[r²SCAN] La₂OSeF₂ (R3̄m, #166), (101̄4) face, top layer F, then La: surface energy γ = 0.6 J m-2
[r²SCAN] La₃Ti₂O₇ (I4/mmm, #139), (001) face, top layer O, then La: surface energy γ = 1.2 J m-2
[r²SCAN] tetragonal rutile VO₂, (100) face, top layer O, then V: surface energy γ = 0.7 J m-2
[r²SCAN] Ba₄Ir₃O₁₀ (Cmce, #64), (001) face, top layer a half-occupied layer of O, then O: surface energy γ = 0.9 J m-2
[r²SCAN] Sr₃Cr₂O₈ (R3̄m, #166), (011̄5) face, top layer O, then 2 O: surface energy γ = 0.7 J m-2
[r2SCAN+rVV10] InTeS (P21/c), (010) surface, ending in half a plane of S over InTe: surface energy γ = 0.7 J m-2
[r²SCAN] HoNiSi₂ (Cmcm, #63), (100) face, top layer HoNiSi₂, then HoNiSi₂: surface energy γ = 1.7 J m-2
[r2SCAN+rVV10] Nb₃Cl₈ (P3̄m1, #164), (0001) face, top layer Cl, then 3 Cl: surface energy γ = 0.1 J m-2
[r²SCAN] CsCl-type LaZn (Pm-3m), (111) surface, ending in half a plane of Zn over La: surface energy γ = 1.0 J m-2
[r²SCAN] L12 LaSn3 (Pm-3m), (110) surface, ending in half a plane of Sn over LaSn: surface energy γ = 0.7 J m-2
[r²SCAN] Sr₂PtGe (P2₁/m, #11), (001) face, top layer Sr, then Ge: surface energy γ = 0.8 J m-2
[r²SCAN] Ba₃IrO₇ (P4/mbm, #127), (301) face, top layer 2 O, then Ba: surface energy γ = 0.6 J m-2
[r²SCAN] gamma-CuMoO₄ (P1̄, #2), (001) face, top layer O, then O, Cu, O, O, Mo, Cu, O, O, Mo, 2 O, O and O: surface energy γ = 0.5 J m-2
[r²SCAN] Rb₂UO₂Cl₄·2H₂O (P1̄, #2), (11̄0) face, top layer O, then H: surface energy γ = 0.1 J m-2
[r2SCAN+rVV10] Ba₂SiP₂ (P2₁/c, #14), (010) face, top layer Ba, then Ba and 2 P: surface energy γ = 0.8 J m-2
[r2SCAN+rVV10] CuGa2AsTe2 (I-4m2), (100) surface, ending in CuGa2AsTe2 over CuGa2AsTe2: surface energy γ = 0.6 J m-2
[r2SCAN+U] CaFe2Sb2(PO4)6 (R-3), (0001) surface, ending in Fe over 3 O: surface energy γ = 0.8 J m-2
[r²SCAN] Ni₃Pd₂ (R3̄m, #166), (0001) face, top layer Pd, then Ni: surface energy γ = 1.2 J m-2
[r2SCAN+rVV10] SrSb₂ (P2₁/m, #11), (100) face, top layer Sr, then Sb: surface energy γ = 0.7 J m-2
[r²SCAN] Ti₅Si₂P₂ (Cmce, #64), (110) face, top layer a half-occupied layer of Ti, then Ti and Si: surface energy γ = 2.3 J m-2
[r²SCAN] La₅Au₂ (C2/c, #15), (100) face, top layer La, then Au: surface energy γ = 0.9 J m-2
[r²SCAN] Na(H₃PO₄)(H₂PO₄) (P2₁/c, #14), (001) face, top layer H (out of HO₂), then O (out of PO), H, O, P (out of PO), 2 O (out of HO₂) and HO₂: surface energy γ = 0.3 J m-2
[r²SCAN] LiErSe₂ (R3̄m, #166), (101̄7) face, top layer a half-occupied layer of Li, then Se: surface energy γ = 0.5 J m-2
[r²SCAN] TiCoSi (Pnma, #62), (101) face, top layer Si, then Ti: surface energy γ = 2.3 J m-2